the study of adsorption in HSE06+D4 (starting from r2SCAN's structures) gives the (101) surface of LaCu3 (Pnma) an adsorption energy of H by HSE06+D4 of -0.56 eV. the study of adsorption in HSE06+D4 (starting from r2SCAN's structures) predicts that the (102) surface of YCuAs2 (P4/nmm) has an adsorption energy of H by HSE06+D4 of -0.34 eV. the study of adsorption in HSE06+D4 (starting from r2SCAN's structures) gives the (011) surface of magnesium chromate(VI) (Cmcm) an adsorption energy of H by HSE06+D4 of -1.03 eV. the study of adsorption in HSE06+D4 (starting from r2SCAN's structures) gives the (111) surface of thorium (Fm-3m) an adsorption energy of H by HSE06+D4 of -0.92 eV, an adsorption energy of S by HSE06+D4 of -3.28 eV and an adsorption energy of H less that of S by HSE06+D4 of 2.36 eV. the study of adsorption in HSE06+D4 (starting from r2SCAN+rVV10's structures) predicts that the (100) surface of Mg5Te4S (I-4m2) has an adsorption energy of H by HSE06+D4 of 1.68 eV. the study of adsorption in HSE06+D4 (starting from r2SCAN's structures) predicts that the (010) surface of Rh3Mg (Imm2) (remark: on one of two sides that nearly tie) has an adsorption energy of H by HSE06+D4 of -1.108 eV. the study of adsorption in HSE06+D4 (starting from r2SCAN's structures) gives the (111) surface of Sn5Ba3 (Cmcm) an adsorption energy of H by HSE06+D4 of -0.12 eV, an adsorption energy of CO by HSE06+D4 of -0.46 eV and an adsorption energy of H less that of CO by HSE06+D4 of 0.34 eV. the study of adsorption in HSE06+D4 (starting from r2SCAN's structures) predicts that the (001) surface of Hf4N5 (I4/m) has an adsorption energy of H by HSE06+D4 of -0.06 eV.